We ran DFT (LDA) on Zr3RhAl3Sn2 (P-62m) and found that its formation energy per atom is -0.60 eV/atom.